Compound  Space group  System  Theory  Remark  A(¹¹B) principal value (smallest in magnitude) [MHz]  Middle ¹¹B hyperfine tensor eigenvalue (ordered by magnitude) [MHz]  Largest-magnitude principal value of A(¹¹B) [MHz]  Part of the ¹¹B hyperfine constant a_iso due to core-electron spin polarization [MHz]
BN  F-43m  C on B's site next to a vacancy of B, charge 0, spin 1, about Cs symmetry, nucleus: B with 4 N at 1.51 to 1.60 Å, 4.01 Å from the atom with the most spin, mean of 2 alike  HSE  in a test radical the isotropic part was over 25% off the all-electron value  -4.89  -8.81  -9.58  0.68